DFT results

1. Zn2SnSiN4 (Pmn21): r2SCAN bulk modulus B 181 GPa